Computed values

Crystal; Space group; Functional; Remark; Result
Ti3IrCo2; P4/mmm; MACE-MPA-0 (machine-learned potential); doubtful: it relaxed to a cell whose proportions differ from the given one's by over 8%; "shear modulus (Hill average) 34.17 GPa; Young's modulus (Hill average) 96.15 GPa; elastic constant C11 205.1 GPa; elastic constant C12 180.8 GPa; elastic constant C13 154.0 GPa; elastic constant C33 181.7 GPa"
Ca3Hg2As2P2; Cm; PET-OMAD-S (machine-learned potential); -; "shear modulus (Hill average) 29.26 GPa; Young's modulus (Hill average) 73.85 GPa; highest zone-centre vibration of the computed cell 316.7 cm⁻¹; energy of mixing from Ca3Hg2As4 and Ca3Hg2P4 in the C2/m structure 7.310 meV/atom; Poisson's ratio (Hill average) 0.262; longitudinal speed of sound in a polycrystal 3.860 km/s"